Calculated properties

At the r2SCAN meta-GGA level, YPb (I41/amd) shows a formation energy from the elements of -0.66 eV/atom.
According to r²SCAN+rVV10, cinnabar-type HgO has a formation energy from the elements of -0.45 eV/atom. In the lab, it shows a formation enthalpy of -0.469 eV/atom (yellow, hexagonal).
According to DFT (PBE), LiHoPtSn (F-43m) has a formation energy from the elements of -0.92 eV/atom.
According to r²SCAN+rVV10, Mg4Os2Be (I4/mmm) has a formation energy from the elements of 0.36 eV/atom.
According to r²SCAN+rVV10, MnNb2S4 (C2) has a formation energy from the elements of -1.13 eV/atom.
At the r2SCAN meta-GGA level, Ti5Si2C3 MAX phase shows a formation energy from the elements of -0.90 eV/atom.
According to r2SCAN meta-GGA, GdBiThO2 (Cmce) has a formation energy from the elements of -2.92 eV/atom.
At the r2SCAN meta-GGA level, RbZnIn2P3 (Ama2) shows a formation energy from the elements of -0.43 eV/atom.
At the r²SCAN+rVV10 level, BaGa2As2O7 (R32) shows a formation energy from the elements of -2.05 eV/atom.
According to r2SCAN meta-GGA, RbSrPd4Tl2 (P2/m) has a formation energy from the elements of -0.34 eV/atom.
At the r2SCAN meta-GGA level, Sr6N3ICl2 (P-3m1) shows a formation energy from the elements of -1.55 eV/atom.
According to r2SCAN meta-GGA, Cu3PdO4 (P2/c) has a formation energy from the elements of -0.73 eV/atom.
At the DFT (PBE) level, HoAu3 (Pm-3m) shows a formation energy from the elements of -0.57 eV/atom.
According to r2SCAN meta-GGA, Tl2HgF4 (P4/mmm) has a formation energy from the elements of -1.73 eV/atom.
According to r²SCAN+U, PbNiTeO6 (R3) has a formation energy from the elements of -1.09 eV/atom.
According to r²SCAN+rVV10, Y2V2O7 (Fd-3m) has a formation energy from the elements of -3.31 eV/atom.
According to r2SCAN meta-GGA, Pd2Zn (Pnma) has a formation energy from the elements of -0.48 eV/atom.
According to r2SCAN meta-GGA, LiIrIn4 (Cmme) has a formation energy from the elements of -0.21 eV/atom.
At the r2SCAN meta-GGA level, SrMg5N4 (R3m) shows a formation energy from the elements of -0.81 eV/atom.
According to HSEsol, RbBiHf2O6 (Pmm2) has a formation energy from the elements of -2.76 eV/atom.
At the r2SCAN meta-GGA level, NaLiThN2 (P3m1) shows a formation energy from the elements of -1.00 eV/atom.
At the r²SCAN+rVV10 level, KReO4 (I41/a) shows a formation energy from the elements of -2.06 eV/atom. In the lab, it shows a formation enthalpy of -264.02 kcal/mol (298 K).
At the r²SCAN+U level, CsCoO2 (I41/amd) shows a formation energy from the elements of -1.36 eV/atom.
At the r²SCAN+U level, CoThF6 (R-3) shows a formation energy from the elements of -3.57 eV/atom.
According to r²SCAN+rVV10, LuCr3Se6 (R-3) has a formation energy from the elements of -1.11 eV/atom.
At the r²SCAN+rVV10 level, PdI3Cl (Cc) shows a formation energy from the elements of -0.24 eV/atom.
According to r2SCAN meta-GGA, Hf2OsRhP2 (P21/m) has a formation energy from the elements of -1.13 eV/atom.
At the r2SCAN meta-GGA level, Cs3Au3As2 (R-3m) shows a formation energy from the elements of -0.61 eV/atom.
At the r²SCAN+rVV10 level, Li2BeBr4 (P-3m1) shows a formation energy from the elements of -1.44 eV/atom.
According to HSEsol, Cu3TaTe4 (P-43m) has a formation energy from the elements of -0.37 eV/atom.
According to r2SCAN meta-GGA, LaRu2C2 (I4/mmm) has a formation energy from the elements of -0.07 eV/atom.
At the DFT (PBE) level, LiIrBeSi (F-43m) shows a formation energy from the elements of -0.50 eV/atom.